Calculated properties

Calculations on Au3Cu2Zn3 (P-62m, #189) with vdW-DF3-opt1 yield a near-Fermi-level density of states (DOS, window half-width ≈ 0.2 eV) of 0.276 states/eV per atom.

With BEEF-vdW, we obtain for a thin (001)-oriented layer of GeTe2 (~12 Å thick, outermost Te replaced by S) an E_vac − E_CBM of 4.90 eV.

Calculations on Sc2V3O8 (C2/m, #12) with r²SCAN yield a lattice parameter a of 10.59 Å, a b of 5.739 Å and a c of 4.933 Å.

Calculations on a 2D slab of TiS2 (C2/m, #12) (2 layers thick) with rVV10 yield a near-Fermi-level density of states (DOS, window half-width ≈ 0.2 eV) of 0.134 states/eV per atom.

With HSE, we obtain for AgZnIn (P3m1, #156) (remark: doubtful) a near-Fermi-level density of states (DOS, window half-width ≈ 0.4 eV) of 0.289 states/eV per atom.

With r²SCAN, we obtain for Cd5HgTe6 (R3, #146) a lattice parameter a of 8.023 Å and a c of 22.81 Å.

Calculations on a neutral Mg-on-Ag antisite (next to 6 Ag and 6 Ga) in MgAg5Ga6 (C2/m, #12) (36-site supercell) with r²SCAN yield a mean radial displacement of the defect's first coordination shell (positive outward) of 0.018 Å and a greatest distance moved by any host atom of 0.063 Å.

Calculations on Nb4VRu (P4/mmm, #123) with HSE yield a near-Fermi-level density of states (DOS, window half-width ≈ 0.2 eV) of 0.730 states/eV per atom.